Simulation summary

* InN:Se (P6₃mc) with [Se] = 8.9×10²⁰ cm⁻³ (2.78% of N sites), periodic neutral impurities, r2SCAN lattice of the undoped host, spin-orbit coupling neglected: r²SCAN (remark: the same calculation in HSE06 missed its lab check) rise of the absorption edge (undoped host with as many electrons in jellium) 1.728 eV, optical effective mass (undoped host with as many electrons in jellium) 0.427 m_e, unscreened plasma energy (undoped host with as many electrons in jellium) 1.70 eV
* substitutionally Nb-doped MgZnO₂ (Pmc21, 6.25% of Zn sites, 1.3×10²¹ cm⁻³), long-range-ordered alloy, regularly spaced neutral dopants, constrained to the pristine r2SCAN cell, no SO coupling: HSE06 on r²SCAN geometries (remark: this method missed its lab check) rise of the absorption edge (undoped host with as many electrons in rigid bands) 1.117 eV, optical effective mass (undoped host with as many electrons in rigid bands) 0.488 m_e, unscreened plasma energy (undoped host with as many electrons in rigid bands) 1.93 eV
* GaAlAs₂:Te (P-4m2, [Te] = 3.4×10²⁰ cm⁻³, 1.56% of As sites), long-range-ordered alloy, regularly spaced neutral dopants, constrained to the pristine r2SCAN cell, no SO coupling: r²SCAN (remark: the same calculation in HSE06 missed its lab check; the sampled k-points may miss some valleys) rise of the absorption edge (undoped host with as many electrons in jellium) 0.309 eV, optical effective mass (undoped host with as many electrons in jellium) 0.276 m_e, unscreened plasma energy (undoped host with as many electrons in jellium) 1.31 eV
* Zn2SnO4 (P4122) with Sb on 12.5% of the Zn sites (3.1×10²¹ cm⁻³), periodic array of neutral dopants, site beside 4 O, at the undoped r2SCAN lattice, site symmetry 2, no spin-orbit coupling: TASK on r²SCAN geometries (remark: the same calculation in HSE06 missed its lab check) rise of the absorption edge (undoped host with as many electrons in rigid bands) 1.800 eV, optical effective mass (undoped host with as many electrons in rigid bands) 0.619 m_e, unscreened plasma energy (undoped host with as many electrons in rigid bands) 2.62 eV